DFT results

crystal & case & functional & remark & peak cross-section of the O K-edge absorption (1st of 2 peaks) [Mb] & peak cross-section of the O K-edge absorption (2nd of 2 peaks) [Mb] \\
\hline
a-InGaZnO (In:Ga:Zn = 10:1:1) & O atom (neighbours Zn at 2.05 Å (which has 4 O), In at 2.21 Å (5 O), In at 2.22 Å (5 O), In at 2.27 Å (5 O); 1.64 Å from the defect) at an O vacancy (charge +2; the missing O was bonded to 2 In and 1 Zn; nearest metals Zn at 1.9 Å, In at 2.2 Å, In at 2.3 Å, In at 3.2 Å and In at 3.5 Å), convolved with a 1 eV broadening function, energies calibrated on the observed peak of ZnO & r2SCAN with a full core hole & not checked against measurements; a learned potential made the glass & 1.21 & 0.78 \\